clean Si(111)-2×2 with adatoms, band of the scissor of PH2 bonded to Si (one mode per cell) at the reacting site after the step PH3(g) → PH2* + H* (at an adatom and the nearest rest atom (bare Si and bare Si)), 1.5 nm² cell; rev-vdW-DF2 (remark: not checked against measurements; the product may have lower forms); integrated IR absorption intensity per cell, polarised along the surface normal 1.6 km/mol
am-InGaZnO4, O atom (neighbours Zn at 1.95 Å (which has 5 O), In at 2.07 Å (5 O), In at 2.08 Å (6 O)), no defects, quench #7, broadening = 1 eV, energy calibrated to expt. ZnO peak; LAK with a full core hole on r2SCAN geometries (remark: not checked against measurements; a learned potential made the glass); O K-edge absorption cross section at the 1st of 5 peaks 0.76 Mb; oxygen K-edge photoabsorption cross section at peak 2 of 5 0.74 Mb; O K-edge absorption cross section at the 3rd of 5 peaks 0.69 Mb; O K-edge XAS peak cross-section (peak 4 of 5) 0.57 Mb; O K-edge XAS peak cross-section (peak 5 of 5) 0.36 Mb